Formula  Symmetry  Case  Functional  Remark  Result  expt.
BAs  P63/mmc  -3% biaxial strain in the (0001) plane  DFT-LDA  -  lowest ω_opt(Γ) (< 0 if imaginary) 22.32 cm-1  -
Ba2SeS  P4/mmm, no. 123  +2.4% (001) biaxial strain  MACE-MPA-0+D3(BJ) (machine-learned potential)  -  lowest ω_opt(Γ) (< 0 if imaginary) 56.10 cm-1  -
KAsO2  R-3m  -  GGA-PBEsol  -  lowest ω_opt(Γ) (< 0 if imaginary) -221.4 cm-1  -
GeAsSe  -  sheet, +1% uniaxial strain in its plane, at right angles to a shortest lattice vector  GGA-PBE  -  lowest ω_opt(Γ) (< 0 if imaginary) 27.96 cm-1  -
In4TeSSe2  -  two-dimensional crystal  GGA-PBEsol  -  lowest ω_opt(Γ) (< 0 if imaginary) 35.74 cm-1  -
TaWMoN3  R3, no. 146  -  PET-MAD-S 1.6 (machine-learned potential)  -  lowest ω_opt(Γ) (< 0 if imaginary) 155.7 cm-1  -
In3GaSe3S  P3m1  -  PET-OMat-S+D3(BJ) (machine-learned potential)  -  lowest ω_opt(Γ) (< 0 if imaginary) 19.02 cm-1  -
Mg3ZnO4  Cmmm, no. 65  -  GGA-PBEsol  -  lowest ω_opt(Γ) (< 0 if imaginary) 155.0 cm-1  -
SiSn  Fm-3m  +1.5% biaxial strain in the (001) plane  WC  -  lowest ω_opt(Γ) (< 0 if imaginary) 169.8 cm-1  -
GaAlP2  P3m1, no. 156  at the lattice parameters of GaAlAs2  PET-MAD-S 1.6 (machine-learned potential)  -  lowest ω_opt(Γ) (< 0 if imaginary) 73.80 cm-1  -
CoNi2Cu4  Imm2, no. 44  -  MACE-MPA-0 (machine-learned potential)  -  lowest ω_opt(Γ) (< 0 if imaginary) 70.71 cm-1  -
Ti2CS2  I4/mmm, no. 139  -  PBE+D3(BJ)  -  lowest ω_opt(Γ) (< 0 if imaginary) 145.5 cm-1  -
BaCaCr2O6  P4/mmm, no. 123  -  MACE-MPA-0 (machine-learned potential)  not the ground state  lowest ω_opt(Γ) (< 0 if imaginary) -64.87 cm-1  -
strontiofluorite (strontium fluoride)  -  +0.5% (110) biaxial strain  r2SCAN meta-GGA  -  lowest ω_opt(Γ) (< 0 if imaginary) 215.2 cm-1; ε∞ (isotropic average) 2.155  unstrained SrF2 (fluorite, Fm-3m): electronic permittivity = 2.08
L21 TiFe2Sn  -  -1% (001) biaxial strain  GGA-PBEsol  -  lowest ω_opt(Γ) (< 0 if imaginary) 230.8 cm-1  -
HfMo3N4  P-3m1  -  SevenNet-0 (machine-learned potential)  -  lowest ω_opt(Γ) (< 0 if imaginary) 62.33 cm-1  -
In3AsSb2  Imm2, no. 44  -0.75% axial strain in the [100] direction  GGA-PBE  -  lowest ω_opt(Γ) (< 0 if imaginary) 39.70 cm-1  -
Heusler LaCu2In  -  -4.5% axial strain in the [111] direction  WC  -  lowest ω_opt(Γ) (< 0 if imaginary) 84.07 cm-1  -
Ga3AlN4  P-43m  -  GGA-PBEsol  -  lowest ω_opt(Γ) (< 0 if imaginary) 189.1 cm-1; ε∞ (isotropic average) 5.526; polarization-averaged long-wavelength refractive index 2.351; birefringence Δn (ne − no) 0.000  -
NbMo  R-3m, no. 166  -  GGA-PBEsol  -  lowest ω_opt(Γ) (< 0 if imaginary) 173.4 cm-1  -
AgAlAs2P2  C2, no. 5  -  GGA-PBEsol  -  lowest ω_opt(Γ) (< 0 if imaginary) 41.30 cm-1  -
Li2InPb  Fm-3m, no. 225  -  MACE-MPA-0 (machine-learned potential)  -  lowest ω_opt(Γ) (< 0 if imaginary) 66.61 cm-1  -
trigonal Te  P3221  -  GGA-PBE  -  lowest ω_opt(Γ) (< 0 if imaginary) 82.18 cm-1  -
ZrSiC2  P6_3mc, no. 186  -  SevenNet-0 (machine-learned potential)  -  lowest ω_opt(Γ) (< 0 if imaginary) 68.08 cm-1  -